First-principles data

otherwise clean Si(001)-2×1, with one Sb atom in the nearest like top site that isn't bonded to the site, reaction Cl* + H* → HCl(g) (recombinative desorption) at the two atoms of one dimer (Si-Cl and Si-H), 2.36 nm² cell by transition-state theory on HSE06-D3(BJ)//r2SCAN+rVV10 (remark: r2SCAN+rVV10 missed its lab check on barriers; the products lie above the transition state; the saddle may be that of another motion) => log10 of k in 1/s for the activated step at a temperature of 400 °C -4.8, log10 of k in 1/s for the activated step at a temperature of 600 °C -0.3, log10 of k in 1/s for the activated step at a temperature of 800 °C 2.5, log10 of k in 1/s for the activated step at a temperature of 1000 °C 4.4
otherwise Cl-covered Si(001)-2×1, reaction GeH3CH3(g) → GeH2CH3* + H* (dissociative adsorption) at the two atoms of one dimer (bare Si and bare Si), 2.36 nm² cell by transition-state theory on r2SCAN+rVV10 (remark: this method missed its lab check on barriers) => log10 of the rate constant in s⁻¹ from the adsorbed state at 1000 °C 11.7
H-terminated 4H-SiC(000-1), reaction SiH2(g) + H* → SiH3* (insertion in a surface bond) at a surface C atom, 0.98 nm² supercell by transition-state theory on r2SCAN+rVV10 (remark: not checked against measurements) => log10 of the rate constant in s⁻¹ from the adsorbed state at 1100 °C 10.4, log10 of the rate constant in s⁻¹ from the adsorbed state at 1350 °C 10.7
otherwise clean Si(001)-(2×1) with all first-layer atoms being Ge, reaction PH2* → PH* + H* (decomposition of an adsorbed fragment; the group's H moves to a surface Ge atom that is two bonds from its site, and its P atom bonds to a surface Ge atom that is two bonds from its site) at the two atoms of one dimer (Ge-PH2 and Ge-H), 2.36 nm² supercell by transition-state theory on HSE06-D3(BJ)//r2SCAN+rVV10 (remark: r2SCAN+rVV10 missed its lab check on barriers; a spin crossing wasn't calculated; a state with two lone dangling bonds may have a lower, spin-polarized form) => log10 of k in 1/s for the activated step at a temperature of 400 °C 3.4, log10 of k in 1/s for the activated step at a temperature of 600 °C 5.5, log10 of k in 1/s for the activated step at a temperature of 800 °C 6.9, log10 of k in 1/s for the activated step at a temperature of 1000 °C 7.8
clean Si(001)-2×1 with +1.5% in-plane biaxial strain, reaction Te (adatom) + Si (top layer) → Te (top layer) + Si (adatom) (an adatom's exchange into the top layer), 2.44 nm² supercell by transition-state theory on rev-vdW-DF2//r2SCAN+rVV10 (remark: not checked against measurements; a bare dimer is flat rather than buckled in some state; a lower path may exist; a structure isn't fully relaxed; on this stretched face a flat dimer may be lower) => log10 of k in 1/s for the activated step at a temperature of 400 °C -1.8, log10 of k in 1/s for the activated step at a temperature of 600 °C 1.7, log10 of k in 1/s for the activated step at a temperature of 800 °C 3.8, log10 of k in 1/s for the activated step at a temperature of 1000 °C 5.3
clean 2×1-reconstructed Si(001) surface with one Sn atom at the nearest like surface site to which the reaction site is not bonded, reaction AsH3(g) → AsH2* + H* (dissociative adsorption) at the two atoms of one dimer (bare Si and bare Si), 2.36 nm² supercell by transition-state theory on RPBE//r2SCAN+rVV10 (remark: r2SCAN+rVV10 missed its lab check on barriers; the adsorbed state is at another site) => log10 of the rate constant in s⁻¹ from the adsorbed state at 400 °C 8.6, log10 of the rate constant in s⁻¹ from the adsorbed state at 600 °C 9.5, log10 of the rate constant in s⁻¹ from the adsorbed state at 800 °C 10.1, log10 of the rate constant in s⁻¹ from the adsorbed state at 1000 °C 10.5
a-InGaZnO4 with 6.9 OH/nm², reaction O-AlMe(OiPr)* + H2O → O-Al(OH)(OiPr)* + CH4 (co-reactant's ligand exchange; following O-H* + AlMe2(OiPr) → O-AlMe(OiPr)* + CH4; the grafted Al is bonded to two O of the surface), 1.16 nm² supercell by transition-state theory on rev-vdW-DF2//r2SCAN+rVV10 (remark: r2SCAN+rVV10 missed its lab check on barriers; one patch of a glass that a learned potential made) => log10 of the rate constant in s⁻¹ from the adsorbed state at 300 °C 2.1, log10 of the rate constant in s⁻¹ from the adsorbed state at 400 °C 3.6
a-SiO2 (4.1 OH/nm²), etch step (*O)2Si(OH)2 + H2O(g) + H2O(g) → (*O)Si(OH)3 + *OH + H2O(g) (H2O breaking the Si-O back bond, with a second H2O as the proton's relay; once the site has reacted with 1 H2O), initial d(Si-O) = 1.61, 1.63, 1.63, 1.63 Å at the reacting Si, 1.63 Å bond broken, cell area 1.45 nm² by transition-state theory on rev-vdW-DF2//r2SCAN+rVV10 (remark: r2SCAN+rVV10 missed its lab check on barriers; a barrierless path may exist; one patch of a glass that a learned potential made; one site of one small amorphous model; the surface is metastable, as it has a lower form) => log10 of the rate constant in s⁻¹ for reaction from the adsorbed state at 25 °C -10.4, log10 of the rate constant in s⁻¹ for reaction from the adsorbed state at 250 °C -0.7, log10 of the rate constant in s⁻¹ for reaction from the adsorbed state at 600 °C 4.5
otherwise clean GaN(11-20), reaction C2H5* + H* → C2H6(g) (recombinative desorption) at two bonded surface atoms (Ga-C2H5 and N-H), 1.14 nm² cell by transition-state theory on r2SCAN+rVV10 (remark: this method missed its lab check on barriers) => log10 of k in 1/s for the activated step at a temperature of 700 °C 3.2, log10 of k in 1/s for the activated step at a temperature of 900 °C 5.0, log10 of k in 1/s for the activated step at a temperature of 1100 °C 6.2
Cl-covered Ru(0001) (4.0 Cl atoms per nm² on the terrace), etch step *RuO + *Cl → RuOCl(g) (the Ru is an adatom, and takes Cl from the terrace), 1.01 nm² supercell by transition-state theory on rev-vdW-DF2//r2SCAN+rVV10 (remark: not checked against measurements; a higher saddle may lie on the way; the products lie above the transition state) => log10 of the rate constant of the barrier-crossing step at 25 °C, with k in s⁻¹ 5.7, log10 of the rate constant of the barrier-crossing step at 250 °C, with k in s⁻¹ 8.7, log10 of the rate constant of the barrier-crossing step at 600 °C, with k in s⁻¹ 10.3
hydroxyl-terminated α-Al2O3(0001), 15.3 bridging OH per nm², reaction O-H* + O-SiH2Cl* → (O)2SiH2* + HCl (later ligand exchange; following O-H* + SiH2Cl2 → O-SiH2Cl* + HCl; the grafted Si is bonded to one O of the surface), 1.37 nm² supercell by transition-state theory on r2SCAN+rVV10 (remark: this method missed its lab check on barriers; the products lie above the transition state) => log10 of k in 1/s for the activated step at a temperature of 100 °C 5.6, log10 of k in 1/s for the activated step at a temperature of 200 °C 7.0, log10 of k in 1/s for the activated step at a temperature of 300 °C 7.9, log10 of k in 1/s for the activated step at a temperature of 400 °C 8.5
(001)-(2×1) surface of Ge, clean away from the reaction site, reaction SiH2Cl* → SiH2* + Cl* (decomposition of an adsorbed fragment; the group's Cl moves to a surface Ge atom that is three or more bonds from its site, and its Si atom bonds to a surface Ge atom that is two bonds from its site) at the two atoms of one dimer (Ge-SiH2Cl and Ge-Cl), 2.56 nm² supercell by transition-state theory on RPBE//r2SCAN+rVV10 (remark: r2SCAN+rVV10 missed its lab check on barriers; a higher saddle may lie on the way; a state with two lone dangling bonds may have a lower, spin-polarized form; other bonds change too) => log10 of k in 1/s for the activated step at a temperature of 300 °C -0.2, log10 of k in 1/s for the activated step at a temperature of 400 °C 1.7, log10 of k in 1/s for the activated step at a temperature of 500 °C 3.1
clean Si0.75Ge0.25(001)-(2×1) at the in-plane lattice constant of Si (−1.0% strain), reaction P (adatom) + Si (top layer) → P (top layer) + Si (adatom) (an adatom's exchange into the top layer), 2.36 nm² supercell by transition-state theory on HSE06-D3(BJ)//r2SCAN+rVV10 (remark: not checked against measurements; its electronic state is in doubt; one random arrangement of the alloy) => log10 of k in 1/s for the activated step at a temperature of 400 °C 4.7, log10 of k in 1/s for the activated step at a temperature of 600 °C 6.7, log10 of k in 1/s for the activated step at a temperature of 800 °C 8.0, log10 of k in 1/s for the activated step at a temperature of 1000 °C 8.9
β-Si3N4(0001) terminated with 6.0 NH2 and 6.0 NH groups per nm², reaction N-H* + SiMe3(NHSiMe3) → N-SiMe2(NHSiMe3)* + CH4 (first ligand exchange), cell area 1.50 nm² by transition-state theory on rev-vdW-DF2//r2SCAN+rVV10 (remark: r2SCAN+rVV10 missed its lab check on barriers) => log10 of the rate constant (s⁻¹) for reaction from the adsorbed state at 100 °C -18.6, log10 of the rate constant (s⁻¹) for reaction from the adsorbed state at 200 °C -12.2, log10 of the rate constant (s⁻¹) for reaction from the adsorbed state at 300 °C -8.1, log10 of the rate constant (s⁻¹) for reaction from the adsorbed state at 400 °C -5.2
F-covered Ti(0001) (0.8 F atoms per nm² on the terrace), etch step *TiF2 + *F → TiF3(g) (the Ti is an adatom, and takes F from the terrace), 1.19 nm² supercell by transition-state theory on r2SCAN+rVV10 (remark: not checked against measurements; r2SCAN+rVV10's magnetism here may be an artefact; the products lie above the transition state) => log10 of the rate constant of the barrier-crossing step at 25 °C, with k in s⁻¹ 2.5, log10 of the rate constant of the barrier-crossing step at 250 °C, with k in s⁻¹ 7.0, log10 of the rate constant of the barrier-crossing step at 600 °C, with k in s⁻¹ 9.4
Nb(110) with 0.8 Cl per nm² on its terrace, etch step *NbOCl + *Cl → NbOCl2(g) (the Nb is an adatom, and takes Cl from the terrace), 1.23 nm² cell by transition-state theory on r2SCAN+rVV10 (remark: not checked against measurements; the products lie above the transition state; the saddle may be that of another motion) => log10 of the rate constant of the barrier-crossing step at 25 °C, with k in s⁻¹ 3.4, log10 of the rate constant of the barrier-crossing step at 250 °C, with k in s⁻¹ 7.3, log10 of the rate constant of the barrier-crossing step at 600 °C, with k in s⁻¹ 9.4
hydroxylated monoclinic ZrO2(-111) surface with a bridging OH density of 4.5 nm⁻², reaction O-H* + O-Zr(C5H5)(NMe2)2* → (O)2Zr(C5H5)(NMe2)* + HNMe2 (later ligand exchange; following O-H* + ZrCp(NMe2)3 → O-Zr(C5H5)(NMe2)2* + HNMe2; the grafted Zr is bonded to two O of the surface), 1.33 nm² supercell by transition-state theory on HSE06-D3(BJ)//r2SCAN+rVV10 (remark: r2SCAN+rVV10 missed its lab check on barriers; a higher saddle may lie on the way; may be largely strain) => log10 of k in 1/s for the activated step at a temperature of 100 °C 4.3, log10 of k in 1/s for the activated step at a temperature of 200 °C 6.2, log10 of k in 1/s for the activated step at a temperature of 300 °C 7.4, log10 of k in 1/s for the activated step at a temperature of 400 °C 8.3
AlN(000-1) surface with hydrogen adatoms, reaction H* + H* → H2(g) (recombinative desorption) at two neighbouring top atoms (N-H and N-H), three out of four top-layer atoms carry H, 1.00 nm² simulation cell by transition-state theory on RPBE//r2SCAN+rVV10 (remark: r2SCAN+rVV10 missed its lab check on barriers; a spin crossing wasn't calculated; its electronic state is in doubt; the path was followed in a higher electronic state) => log10 of k in 1/s for the activated step at a temperature of 1100 °C -3.4, log10 of k in 1/s for the activated step at a temperature of 1350 °C -0.5, log10 of k in 1/s for the activated step at a temperature of 1600 °C 1.5